Calculated properties

CuO (copper monoxide) (P2/m, monoclinic) by r2SCAN+U => calculated density 6.31 g/cm³, energy relative to competing phases 29 meV/atom; vs experimental value: CuO (C2/c): density 6.4 g/cm³ (293 to 298 K)
NaLaAl4Si4 (C2/m) by DFT-r2SCAN => calculated density 2.95 g/cm³, energy relative to competing phases 10 meV/atom, cohesive energy of the solid 4.08 eV/atom, D(E$_F$) 0.07 per eV per atom
TiCu5AgBe3 (P4mm) by DFT-r2SCAN => calculated density 7.20 g/cm³, energy relative to competing phases 102 meV/atom, cohesive energy of the solid 3.87 eV/atom, D(E$_F$) 0.33 per eV per atom
RhSi2 (Fm-3m) by DFT-r2SCAN => calculated density 5.88 g/cm³, energy relative to competing phases 81 meV/atom, cohesive energy of the solid 5.41 eV/atom, D(E$_F$) 0.32 per eV per atom
LiCuO$_2$ (Fd-3m, cubic) by r2SCAN+U => calculated density 4.98 g/cm³, energy relative to competing phases 12 meV/atom
KLiMgSbP (P4/nmm, tetragonal) by rev-vdW-DF2 => calculated density 3.19 g/cm³, energy relative to competing phases 36 meV/atom, D(E$_F$) 0.14 per eV per atom
PbLaBi$_3$Nb$_2$O$_{11}$Te (C2/m, monoclinic) by DFT-r2SCAN => calculated density 8.01 g/cm³, energy relative to competing phases 12 meV/atom, cohesive energy of the solid 5.35 eV/atom, D(E$_F$) 0.07 per eV per atom
LuScBr$_4$Cl$_2$ (C2/m, monoclinic) by r2SCAN+rVV10 => calculated density 4.29 g/cm³, cohesive energy of the solid 4.33 eV/atom